Computed values

Compound	Space group	System	Functional	Remark	Result
Sr4Ta2O9	P-3c1	-	r2SCANh	-	cell volume per atom 15.2 Å³ per atom
Sc3ZnC	Pm-3m	(310) surface	DFT-r2SCAN	-	work function φ 3.18 eV
LaP5	P21/m	-	DFT-r2SCAN	-	magnetic moment 0.00 μB per atom
Zn5Se4S	R3m	-	r2SCAN with independent particles and HSE06's gap, at long wavelengths	-	independent-particle birefringence Δn in the long-wavelength limit 0.002; long-wavelength refractive index (IPA) 2.43
tetragonal TlInTe2(110) surface	-	-	r2SCAN+rVV10	may be polar	surface energy γ 0.59 J m⁻²
CdBeS2	Pna2_1	-	DFT-HSE06	-	theoretical smallest direct band-gap energy E_g,dir 3.64 eV
La3SmCr4O12	Pm	-	r2SCAN+U, for one domain at 0 K	-	magnitude of the longitudinal piezoelectric coefficient d_33 along c 0.1 pC/N
LaNi3Si2	P6_3/mmc	-	DFT-r2SCAN	-	modulus of elasticity in shear 44 GPa; modulus of elasticity in tension 120 GPa
Cd3BeS4	Pmn2_1	-	r2SCAN+rVV10	-	ρ_calc 4.52 g/cm3; formation energy ΔE_cp relative to the most competing phases 19 meV/atom; cohesive energy 3.40 eV/atom
Ho2Pt5Si2	P4/mmm	-	DFT-r2SCAN	-	modulus of elasticity in shear 61 GPa; modulus of elasticity in tension 163 GPa
Y2NiZnSi2	P-6m2	-	DFT-r2SCAN	-	modulus of elasticity in shear 62 GPa; modulus of elasticity in tension 154 GPa
HoTiFe8Co3	Imm2	-	DFT-r2SCAN	4f moments left out	magnetic moment 1.81 μB per atom
PdTe5(01-12) surface	P-3m1	-	DFT-r2SCAN	-	work function φ 4.97 eV
YCu2Ge2	I4/mmm	-	r2SCAN+rVV10	-	bulk modulus B_0 115 GPa
BaB2S4	Cc	-	DFT-r2SCAN	-	modulus of elasticity in shear 17 GPa; modulus of elasticity in tension 44 GPa
MgGeTeO6	P4_2nm	-	DFT-r2SCAN	-	cell volume per atom 10.3 Å³ per atom
Fe7Ir	Im-3m	-	DFT-r2SCAN	-	ρ_calc 9.89 g/cm3; formation energy ΔE_cp relative to the most competing phases -5 meV/atom; cohesive energy 5.07 eV/atom; total density of states (TDOS) at E_F 0.72 per eV per atom
YAlCO	P6_3mc	-	r2SCAN, without spin-orbit coupling, averaged at 300 K, over all directions	-	⟨m_h*⟩ 0.97 m_0
ordered Zr0.5Ti0.5As	P6_3mc	-	DFT-r2SCAN	-	bulk modulus B_0 126 GPa
Ca2Ge3O8	C2/m	temperature: 300	Boltzmann equation in the hybrid HSE06	-	average lattice thermal conductivity at 300 K from the Boltzmann transport equation (HSE06) 7.52 W m-1 K-1; min. principal κ_L (300 K, BTE, HSE06) 6.19 W m-1 K-1; κ_L anisotropy (max/min) at 300 K from the HSE06 phonon BTE 1.59; average phonon linewidth as a percentage of frequency at 300 K from a BTE calculation at the HSE06 level 2.52 %; coherence (tunnelling) conductivity normalised to total κ_L at 300 K (HSE06 + BTE) 6.51 %
Sr5Cu2O8	I4/mmm	-	strained cells' stresses (r2SCAN+U)	-	AMSET input longitudinal modulus 170 GPa
CaAgGa6(102) surface	P4/mmm	-	DFT-r2SCAN	-	work function φ 4.30 eV
InS	Pnnm	temperature: 300	DFT-HSE06	-	BTE-calculated κ_latt in the direction of easiest heat flow at 300 K (DFT-HSE06) 9.73 W m-1 K-1; average isotopically pure lattice thermal conductivity at 300 K (BTE, HSE06) 6.62 W m-1 K-1; 4ph share of the total scattering rate of heat-carrying phonons at 300 K (HSE06 phonon BTE) 6.4 %; phonon mean free path at 50% cumulative lattice thermal conductivity at 300 K (BTE, HSE06) 102.4 nm; BTE-calculated a-axis lattice thermal conductivity κ_L at T = 300 K at the HSE06 level 2.83 W m-1 K-1; κ_ph,b (300 K, HSE06 BTE) 7.26 W m-1 K-1
CdSnSe	Cmme	-	r2SCAN+rVV10	-	ρ_calc 6.70 g/cm3; formation energy ΔE_cp relative to the most competing phases 267 meV/atom; cohesive energy 2.72 eV/atom; total density of states (TDOS) at E_F 0.18 per eV per atom